Calculated properties

HISS predicts that Se_O in baddeleyite-type HfO2 (O site with Hf coordination number 4 and average bond distance 2.20 Å, supercell moment 0 μB for charge +6, 1 μB for charge +5, metastable atomic arrangement for charge +6) (remark: it has rearranged away from the named sites; one charge is never the lowest (negative U); an unsure charge correction; such values missed their lab check) has a reorganization energy in charge state +6, from the optimized geometry of charge state +5 of 2.27 eV and a reorganization energy in charge state +5, from the optimized geometry of charge state +6 of 3.41 eV.